Simulation summary

clean monoclinic HfO₂(001), ordered monolayer of the carboxylic acid C5H10O2 (R-COOH → RCOO* + H*, R = butyl, H* on a surface anion) / BEEF-vdW on rev-vdW-DF2 geometries (remark: this kind of calculation missed its lab check; at one density or more, includes a rearrangement of the surface) / optimal packing density in terms of energy per molecule, comparing 2.53 and 3.79: 2.53 molecules/nm²
adsorbate-free Cu(100) surface, ordered monolayer of the phosphonic acid C11H25O3P (R-PO(OH)2 → RPO3H* + ½ H2, R = undecyl) / rev-vdW-DF2 (remark: this kind of calculation missed its lab check; at one density or more, a proton has passed between the heads, so the equation gives their average form) / packing density with the lowest energy per molecule among 3.94, 4.51 and 5.26: 4.51 molecules/nm²
adsorbate-free W(110) surface, ordered monolayer of the amine C12H27N (R-NH2 → RNH2*, R = dodecyl) / r²SCAN+rVV10 on rev-vdW-DF2 geometries (remark: this kind of calculation missed its lab check) / packing density with the lowest energy per molecule among 3.54, 4.04 and 4.72: 3.54 molecules/nm²
adsorbate-free Mo(110) surface, ordered monolayer of the alkyne C12H5F17 (R-C≡CH → RCC* + ½ H2, R = 1H,1H,2H,2H-perfluorodecyl) / BEEF-vdW on rev-vdW-DF2 geometries (remark: this kind of calculation missed its lab check) / packing density with the lowest energy per molecule among 2.38, 2.86 and 3.58: 2.86 molecules/nm²